Calculated properties

Within ωB97M-V//ωB97X-D3(BJ), the O⁻ + RhBr2 dissociation channel of isolated RhOBr2⁻ (remark: not checked against measurements; unsure, as CCSD(T) disagrees) is found to have a dissociation energy D_0 of 5.42 eV. the Br⁻ + AlF2 dissociation channel of isolated AlF2Br⁻ was studied in ωB97M-V//ωB97X-D3(BJ) (remark: not checked against measurements), where its dissociation energy D_0 equals 2.11 eV. Within ωB97M-V//ωB97X-D3(BJ), Br atom loss from gas-phase ZrClBr⁻ to give ZrCl⁻ (remark: not checked against measurements; a ground state's spin is unsure) is found to have a dissociation energy D_0 of 5.09 eV. Within ωB97M-V//ωB97X-D3(BJ), the gas-phase dissociation iPr-fmd⁺ (rearranged) → (CH3)2CHNCHNC(CH3)2 + H⁺ (parent molecule: the neutral radical of the N,N'-diisopropylformamidinato ligand) (remark: not checked against measurements) is found to have a dissociation energy D_0 of 9.25 eV. the Cl⁻ + HfBr3 dissociation channel of isolated HfClBr3⁻ was studied in ωB97M-V//ωB97X-D3(BJ) (remark: not checked against measurements), where its dissociation energy D_0 equals 2.96 eV. the gas-phase dissociation HfCl4(thf)⁻ → HfCl3(thf)⁻ + Cl (thf: tetrahydrofuran) was studied in ωB97M-V//ωB97X-D3(BJ) (remark: not checked against measurements), where its dissociation energy D_0 equals 5.10 eV. F atom loss from gas-phase ScF2⁻ to give ScF⁻ was studied in ωB97M-V//ωB97X-D3(BJ) (remark: not checked against measurements), where its dissociation energy D_0 equals 6.69 eV. Within ωB97M-V//ωB97X-D3(BJ), the gas-phase dissociation AlMe2(SiMe3)⁺ → AlMe2 + SiMe3⁺ (remark: not checked against measurements) is found to have a dissociation energy D_0 of 1.57 eV.